[HSE06] missing O atom with 2 H atoms added, near the boundary of amorphous HfO2 on amorphous SiO2, in the amorphous SiO2, 5.5 Å away from interface 1 (remark: one site in one model; not checked against measurements): H binding energy, positive when bound, referenced to 2 separate H_i 4.0 Å into a-SiO2, EF at mid-gap of a-HfO2 = 0.89 eV, Eb (positive = bound) vs. 2 isolated interstitial H atoms 4.0 Å into a-SiO2, EF at the CBM of a-HfO2 = -1.16 eV